## KFe11O17 (P63/mmc, No. 194)
r2SCAN+U results
weighted surface energy of the Wulff shape: 1.09 J m-2
equilibrium morphology flatness: 1.04
elongation of the Wulff polyhedron: 1
formation energy of a 5 nm nanoparticle: -1.588 eV atom⁻¹

## GdHf16Ta(CN2)9N18 (P3m1, No. 156)
DFT (r2SCAN) results
modulus of rigidity: 30 GPa
Young's modulus E: 85 GPa

## Chevrel-phase ThMo6S8
r2SCAN+rVV10 results
average volume per atom: 18.1 A^3/atom

## RbSrLa(PO4)2 (P64, No. 172)
DFT-PBEsol results
ρ_calc: 4.25 g/cm³
E_compound − E_competing phases: -8 meV/atom

## Zr3AsN3 (P-31m), (0001) surface
DFT (r2SCAN) results
remark: perhaps lowered by a distortion
surface formation energy: 0.87 J m-2

## Li2SrHf2N4 (R-3m, No. 166)
DFT (r2SCAN) results
average volume per atom: 11.8 A^3/atom

## ZrRh3Ge2 (P63/mmc, No. 194)
DFT (r2SCAN) results
average energy of a set of vacancies: 1.48 eV

## HfB2O5 (Pbcn, No. 60)
hybrid DFT (HSE06) results
theoretical band gap: 6.89 eV

## Ac3Pd4H12 (Im-3m, No. 229)
DFT (r2SCAN) results
E_f: -0.47 eV atom⁻¹

## BaCuGe (C2/m, No. 12), (130) surface
DFT (r2SCAN) results
surface formation energy: 0.69 J m-2

## Ca2Hf2ZrC3O2 (I4/mmm, No. 139)
DFT (r2SCAN) results
net spin moment: 0.00 Bohr magnetons per atom

## Zr3Ru4Al12 (P63/mmc)
DFT (r2SCAN) results
K_0: 150 GPa